CdZnNH2F3 [#4] / HSE06 / magnetic moment per atom 0.0 μB/atom
Bi2Zn13SnO8F24 [P2/m] / r2SCAN+rVV10 / formation energy -2.3 eV/atom
Ca3Ba2Si2N6 [#2], (10-1) surface plane / r2SCAN / γ_surf 0.7 J m⁻²
Cd4Be3Si3O12Te [P-43n] / HSE06 / calculated Eg 4.2 eV
ordered Sn0.5Ge0.5F2 [#39] / r2SCAN+rVV10 / magnetic moment per atom 0.0 μB/atom
Zr6C5N [C2/m] / r2SCAN / magnetic moment per atom 0.0 μB/atom
Be6Zn4Ge3Si7N20 [#6] / HSE06 / magnetic moment per atom 0.0 μB/atom
Mg12Nd [#139] / r2SCAN (remark: 4f moments left out) / magnetic moment per atom 0.0 μB/atom
PtCu6O8 [#10] / HSE06 / formation energy -0.6 eV/atom
AlSi2C2N [#186] / r2SCAN / rigidity modulus 170 GPa / tensile modulus 405 GPa
Y2O2Se [P-3m1] / r2SCAN+rVV10 / magnetic moment per atom 0.0 μB/atom
Th2GeC [#166], (11-23) surface plane / r2SCAN+rVV10 / γ_surf 1.3 J m⁻²
HfPt3Ag2 [P4mm] / r2SCAN / mean atomic volume 16 Å³ per atom
Ni9ZnGa8 [P-31m] / r2SCAN / rigidity modulus 55 GPa / tensile modulus 149 GPa
AlGaAg2Sc4 [#123] / r2SCAN / theoretical density 5.19 g cm⁻³ / energy above the convex hull of competing phases 10 meV per atom / cohesion energy 3.97 eV/atom / DOS(EF) 0.56 per eV per atom
Ba7SrPb6Ti2O24 [R32], gap: HSE06, wavelength: 589, thickness: 500 / r2SCAN with independent particles and HSE06's gap, where absorption reaches 1 per μm (remark: 0.37 eV above the gap) / threshold energy hν for an absorption coefficient of 1 per micron 2.28 eV
Cu2BiO4 [#88], (101) surface plane / r2SCAN+U+rVV10 (remark: may be polar) / γ_surf 1.2 J m⁻²
chalcopyrite MgGeP2 / HSE06 with spin-orbit coupling / minimum direct gap minus fundamental gap from HSE06 with spin-orbit coupling 0.00 eV / HSE06 band gap reduction due to spin-orbit coupling 0.01 eV
CuCd2GaS4 [Cm] / HSE06 / mean atomic volume 23 Å³ per atom
Cs2S3O10 [P-1] / r2SCAN+rVV10 / calculated Eg 5.9 eV
CdBaOTe [#160], (11-20) surface plane / r2SCAN (remark: on (11−20), next to Ba and O) / r²SCAN barrier height Eb for dissociative chemisorption of gaseous H2 0.52 eV / energy barrier for H2 dissociation from the molecularly adsorbed state (r²SCAN) 0.59 eV / H2 dissociation TS energy (r2SCAN) 0.52 eV
Nb5Si3B [#193], H_i / r2SCAN / binding energy (BE) of one additional H atom -0.80 eV / volume occupied by a single inserted H atom 2.7 Å³ / change in total magnetic moment of the cell on adding one H atom 0.00 Bohr magnetons
PtPdLaBa [#59] / r2SCAN+rVV10 / mean atomic volume 27 Å³ per atom
Nb9Mo2C9 [P-1], (130) surface / r2SCAN / WF 3.7 eV